r2SCAN+rVV10 run on Mo₂NbAg₂Te₆ in C2/m finished: shear modulus = 21 GPa, E = 55 GPa